Formula  Symmetry  Case  Functional  Result
MoS2  -  Mo recoil, 2H polytype, bonded to 6 S, 150-atom cell at 0 K, at r2SCAN+rVV10's lattice, kicked along [-0.32 1 -0.68 -0.47], 16° from pointing at a bonded neighbour, on a line that passes 0.7 Å from the S atom 2.3 Å ahead, one trajectory after a recoil of 22.6 eV  r2SCAN molecular dynamics  PKA displacement at t = 6.38 fs 0.42 Å; PKA displacement at t = 10 fs 0.64 Å; PKA displacement at t = 14.11 fs 0.86 Å; PKA displacement at t = 20.18 fs 1.10 Å; PKA displacement at t = 30.93 fs 1.44 Å; PKA displacement at t = 45.97 fs 1.90 Å
GaSb  F-43m  Sb recoil, bonded to 4 Ga, 144-atom cell at 0 K, kicked along [0.32 -0.48 1], 26° from pointing at a bonded neighbour, on a line that passes 1.2 Å from the Ga atom 2.4 Å ahead, one trajectory after a recoil of 11.9 eV  r2SCAN molecular dynamics  PKA displacement at t = 7.81 fs 0.34 Å; PKA displacement at t = 10.47 fs 0.45 Å; PKA displacement at t = 16.02 fs 0.67 Å; PKA displacement at t = 25.61 fs 0.99 Å; PKA displacement at t = 33.56 fs 1.19 Å; PKA displacement at t = 52.68 fs 1.55 Å
AlSb  F-43m  Al recoil, bonded to 4 Sb, 144-atom cell at 0 K, kicked about 3° off [111], 3° from pointing at a bonded neighbour, on a line that passes 0.1 Å from the Sb atom 2.7 Å ahead, one trajectory after a recoil of 13.1 eV  r2SCAN molecular dynamics  PKA displacement at t = 408.19 fs 5.38 Å; PKA displacement at t = 607.85 fs 5.20 Å; PKA displacement at t = 914.64 fs 5.11 Å